| crystal | system | functional | peak magnitude of the restoring force acting on the Mo recoil [eV/Å] | outward normal displacement of Mo at peak force [angstrom] | off-normal flight angle at the point of Mo escape [deg] | lateral kinetic energy of the Mo atom as it clears the surface [eV] | Ek(slab) when the Mo gets clear of the surface [eV] | greatest atomic displacement in the substrate at the instant the recoiling Mo escapes [angstrom] |
|---|---|---|---|---|---|---|---|---|
| clean Mo(110) surface after addition of 3.6 F/nm² | recoil ejection of Mo from the surface, single MD trajectory, 8.331 eV outward normal recoil of Mo (10 Mo-Mo, 1 Mo-F surface bonds, depth 1.43 Å below the top atom), cell area 0.84 nm², 0 K | r²SCAN molecular dynamics | 3.98 | 0.84 | 35 | 0.18 | 0.53 | 0.23 |